DFT results

KYMo2O6 [P-6m2] was studied in MACE-MPA-0 (machine-learned potential), where its min. optical phonon freq. at Γ (imag. as negative) equals -265.2 cm⁻¹.

Within MACE-MPA-0 (machine-learned potential), TaZr4Ti3Si8 [Pm] is found to have a min. optical phonon freq. at Γ (imag. as negative) of 88.79 cm⁻¹.

CaLa2ZrO6 [P21/c] was studied in MACE-MPA-0 (machine-learned potential), where its min. optical phonon freq. at Γ (imag. as negative) equals 61.32 cm⁻¹.

PbSi2C3 [Imm2] (under uniaxial strain of +2.4% in the [010] direction) was studied in PBE, where its min. optical phonon freq. at Γ (imag. as negative) equals 155.4 cm⁻¹.

Within PET-OMAD-S (machine-learned potential), ordered AlP0.5As0.5 [P3m1] is found to have a min. optical phonon freq. at Γ (imag. as negative) of 77.95 cm⁻¹.

Within SevenNet-l3i5+D3(BJ) (machine-learned potential), AlB6N7 [Fmm2] is found to have a min. optical phonon freq. at Γ (imag. as negative) of -115.7 cm⁻¹.

Within MACE-MPA-0 (machine-learned potential), YCuOS [Pmm2] (under biaxial strain of +2.4% in the (001) plane, other dimensions fixed) is found to have a min. optical phonon freq. at Γ (imag. as negative) of 88.55 cm⁻¹.

Within MACE-MPA-0+D3(BJ) (machine-learned potential), ordered InTe0.5Se0.5 [R3m] is found to have a min. optical phonon freq. at Γ (imag. as negative) of 37.04 cm⁻¹.

NbCoAl2 [P4/mmm] was studied in PET-OMat-S (machine-learned potential), where its min. optical phonon freq. at Γ (imag. as negative) equals 123.4 cm⁻¹.

Within PBE, wurtzite GaP [P6_3mc] is found to have a min. optical phonon freq. at Γ (imag. as negative) of 80.57 cm⁻¹.

ordered GaTe0.5Se0.5 [R3m] was studied in LDA, where its min. optical phonon freq. at Γ (imag. as negative) equals 50.76 cm⁻¹.

AuSbS2 [P4mm] (under uniaxial strain of -1.2% in the [110] direction) was studied in PBE+D3(BJ), where its min. optical phonon freq. at Γ (imag. as negative) equals 58.93 cm⁻¹.